Computed values

At the GGA-PBEsol level, a neutral Pt vacancy (10-fold site) in orthorhombic Pt2MoSi3 [Pmc21] (24 atoms per supercell, pure elements as reference) shows a formation energy of 2.48 eV.
At the HSE level, tetragonal Zn2CdSeTe2(100) surface [I-4m2] (4.3 Å thick film) shows an electron affinity of 3.13 eV.
According to MACE-MPA-0 (machine-learned potential), trigonal Ga6Hf10N [P-31m] (remark: without LO-TO splitting) has a highest zone-center phonon of 340 cm-1.
At the r²SCAN level, monoclinic LaBa3O4(010) surface [C2/m] (5.7 Å thick film) shows a mean distance to the nearest neighbour of 2.392 Å, a distance between the film's outermost nuclei of 5.535 Å and a shortest distance between two atoms of 2.226 Å.